Simulation summary

Crystal & System & Functional & Remark & Result \\
\hline
reaction Ru(Me-amd)* + O* → Ru(CH3NC(CH3)NCH2)* + OH* on Ru(10-11) & Me-amd: N,N'-dimethylacetamidinate & rev-vdW-DF2 & this method puts whole depositions too far uphill & energy change of the surface reaction, each species adsorbed on its own 0.26 eV \\
the reaction OSiO* → SiO* + O* on Al-terminated θ-CuAl2(001) & - & rev-vdW-DF2 & not checked against measurements; the surface itself rearranges & energy change of the surface reaction, each species adsorbed on its own -0.17 eV \\
reaction Ir(EtCp)(chd)* → Ir(cyclo[CH2CHCHCHCHCH])(EtCp)* + H* on Ir(111) & chd: 1,3-cyclohexadiene & optB88-vdW//rev-vdW-DF2 & this method puts whole depositions too far uphill & energy change of the surface reaction, each species adsorbed on its own -2.51 eV \\
*CH$_{3}$F → *CH$_{3}$ + *F on Al$_{3}$Ta(110) (Al-terminated) & - & RPBE//rev-vdW-DF2 & not checked against measurements & energy change of the surface reaction, each species adsorbed on its own -2.13 eV \\
β-Si$_{3}$N$_{4}$(0001) surface with 6.0 NH$_{2}$/nm² and 6.0 NH/nm² & reaction N-H* + HfBr4 → N-HfBr3* + HBr (first ligand exchange), 1.50 nm² cell & rev-vdW-DF2//r2SCAN+rVV10 & not checked against measurements & E(separated products) − E(separated reactants) 0.12 eV; reaction energy from separated reactants to separated products, best site found -0.60 eV; product-complex energy relative to the separated reactants (products adsorbed, not yet desorbed) -0.52 eV; energy of desorption of the gaseous product 0.65 eV \\
amorphous SiO$_{2}$ film surface with an areal OH density of 4.1/nm² & reaction O-[C4H12NSi]* + Ti(NMe2)4 → O-Ti(NMe2)3* + [C4H12NSi]NMe2 (Ti(NMe2)4 = tetrakis(dimethylamido)titanium) at a full inhibitor layer of bis(dimethylamino)dimethylsilane (bound by SiMe2(NMe2)2 + H* → SiC4H12N* + C2H7N; 2.1 per nm²), less one molecule per cell,, 1.45 nm² cell & optB88-vdW//r2SCAN+rVV10 & not checked against measurements; one patch of a glass that a learned potential made; the reference layer relaxed to a lower form; the slab has a lower form & energy of the adsorbed products relative to the separated reactants -0.32 eV; E(separated products) − E(separated reactants) -0.23 eV \\
elementary step HCN* + * → CH* + N* on Rh(111) & - & rev-vdW-DF2 & not checked against measurements & energy change of the surface reaction, each species adsorbed on its own -0.73 eV \\
the reaction Mo(NH)I4* + H* → Mo(NH)I3* + HI* on Mo/N-terminated β-Mo2N(001) & - & optB88-vdW//rev-vdW-DF2 & this method puts whole depositions too far uphill; a pose with a barely broken bond is lower; close to its periodic image, so may depend on the cell's size; the program warned about an electronic state & energy change of the surface reaction, each species adsorbed on its own 1.04 eV \\
reaction Mo((CH3)3CN)2(N(CH3)2)2* → Mo((CH3)3CN)2(CH3NCH2)(N(CH3)2)* + H* on Si-terminated tetragonal MoSi2(112) & - & RPBE//rev-vdW-DF2 & this method puts whole depositions too far uphill & energy change of the surface reaction, each species adsorbed on its own -0.18 eV \\
the reaction CH3CHNCH3* → CH3CNCH3* + H* on Si-terminated IrSi(011) (axes b < a < c) & - & optB88-vdW//rev-vdW-DF2 & not checked against measurements & energy change of the surface reaction, each species adsorbed on its own -0.25 eV \\
silicon (100) surface, 2×1 dimer reconstruction, with one hydrogen atom on each dimer atom & reaction Si-H* + MoO2Br2 → Si-Br* + MoHO2Br, 1.18 nm² cell & optB88-vdW//r2SCAN+rVV10 & not checked against measurements & energy of the adsorbed products relative to the separated reactants -0.07 eV; E(separated products) − E(separated reactants) 0.49 eV; energy required to desorb the gaseous product 0.55 eV \\
Al$_{2}$SiO$_{5}$ glass & reaction Al-O + HF → Al-F + H-O of one molecule with one Al-O bond, at one 1.7 Å bond picked for a low transition state and for a low product, with the attacked Al bonded to 4 O, and the leaving O to 2 Al at an angle of 126° to the bond & PBE0-D3(BJ) on r2SCAN+rVV10 geometries & the same calculation in r2SCAN+rVV10 missed its lab check on reaction energies; a learned potential made the glass; other bonds change too; the search is unsure in glasses with a metal; the molecule falls apart with no barrier; the attacked bond doesn't fully break & ΔE$_{r}$ with respect to the isolated gas molecule and the empty glass host (exothermic if < 0) -1.96 eV \\